{"compound": "ZrRuGa", "space_group": "Imma", "method": "DFT (PBEsol)", "cell volume per atom [Å3/atom]": 16.1}